First-principles data

When the gas-phase ion-pair formation e⁻ + RuMeCl → RuMe⁺ + Cl⁻ + e⁻ is calculated with PBE0-D3(BJ)//ωB97X-D3(BJ) (remark: not checked against measurements; a ground state's spin is unsure), the thermochemical threshold energy at 0 K is 7.64 eV.